Simulation summary

Calculations on C₁₈H₁₆N₂ [P-1, triclinic] with r2SCAN+rVV10 yield a mean Bader charge (C) of 0.05 e, a mean Bader charge (H) of 0.05 e and a mean Bader charge (N) of -0.85 e.
With r2SCAN, we obtain for Ba3Rh2Au2 [C2/m] a mean Bader charge (Ba) of 1.24 e, a mean Bader charge (Rh) of -0.78 e and a mean Bader charge (Au) of -1.08 e.
With r2SCAN, we obtain for Sc6PtSb2 [P-62m] a mean Bader charge (Sc) of 1.35 e, a mean Bader charge (Pt) of -3.58 e and a mean Bader charge (Sb) of -2.27 e.
Calculations on Hf₃TaN₂ [Cmcm, orthorhombic] with r2SCAN yield a mean Bader charge (Hf) of 1.25 e, a mean Bader charge (Ta) of 0.20 e and a mean Bader charge (N) of -1.97 e.
With r2SCAN, we obtain for Zr₆TiIn₅ [P2/m, monoclinic] a mean Bader charge (Zr) of 0.77 e, a mean Bader charge (Ti) of 0.49 e and a mean Bader charge (In) of -1.02 e.
With r2SCAN, we obtain for Sr₅Ge₂As [I4/mcm, tetragonal] a mean Bader charge (Sr) of 1.26 e, a mean Bader charge (Ge) of -1.90 e and a mean Bader charge (As) of -2.16 e.
Calculations on RbYbBr₃ [Pnma, orthorhombic] with r2SCAN+rVV10 yield a mean Bader charge (Rb) of 0.85 e, a mean Bader charge (Yb) of 1.54 e and a mean Bader charge (Br) of -0.80 e.
Calculations on Hg3ZrS2Cl6 [P-3m1] with r2SCAN+rVV10 yield a mean Bader charge (Hg) of 0.71 e, a mean Bader charge (Zr) of 2.45 e, a mean Bader charge (S) of -0.36 e and a mean Bader charge (Cl) of -0.65 e.